Simulation summary

r2SCAN+rVV10 run on ZrN(100) surface carrying 19.1 adsorbed hydrogen atoms per nm², with no adsorbates beforehand, 0.84 nm² cell (remark: a rebuilt layer, which a real surface needn't reach; from a provisional projection) finished: mean ICOHP of the intact back bonds to Zr before the modification (lifted surface N bonded to 3 H of the added atoms) = -3.58 eV, mean ICOHP of the intact back bonds to Zr after the modification (lifted surface N bonded to 3 H of the added atoms) = -3.12 eV